Simulation summary

| Compound | Symmetry | Method | Result |
|---|---|---|---|
| Mo3Si2 | P4/mbm | DFT (r2SCAN) | net magnetic moment 0.00 μB/atom |
| H<sub>3</sub>RuTa | No. 221 | DFT (r2SCAN) | net magnetic moment 0.00 μB/atom |
| RbW4S8 | P-1 | r²SCAN+rVV10, from the Fermi surface | mean plasma frequency 1.57 eV |
| CdI2-type GeI2 | P-3m1 | DFT (r2SCAN) | mean electron effective mass 0.36 m_e |
| O<sub>5</sub>Sr<sub>2</sub>Ti<sub>2</sub> | No. 123 | DFT (r2SCAN) | ratio of the second-greatest to the greatest of the three principal plasma energies 0.44; mean ε2 of the transitions between bands from 800 to 2500 nm 0.8; mean absorption of a small sphere in water from 700 to 1350 nm 16.0 μm² per μm³; mean absorption of a small sphere in water from 400 to 700 nm 9.8 μm² per μm³ |
| TiP-type AsHf | No. 194 | anisotropic Eliashberg theory in PBEsol | superconducting temperature by anisotropic Eliashberg theory 0.0 K |
| CdSb<sub>4</sub>Se<sub>7</sub> | No. 164 | r²SCAN+D4 | volume 26.6 Å³/atom |
| Ba<sub>2</sub>F<sub>6</sub>Zn | No. 139 | DFT (r2SCAN) | electronic permittivity 2.52; lowest optical vibration at Γ 69 cm⁻¹; highest vibration at Γ, with the longitudinal shift 502 cm⁻¹ |